Formula; System; Method; Remark; In 3d BE shift vs. mean In BE of the defect-free film [eV]
amorphous InGaZnO4; "In atom (neighbours O at 2.12, 2.17, 2.17, 2.22, 2.26 and 2.27 Å; nearest metal Ga at 2.97 Å), defect-free, quenched sample 8"; HSE06 ΔSCF on r²SCAN geometries; "not checked against measurements; a learned potential made the glass"; 0.31